Calculated properties

* Rb5Cl4I(010) slab (C2/m, No. 12), 9.4-Å-thick slab: HSE12 ionization potential 6.08 eV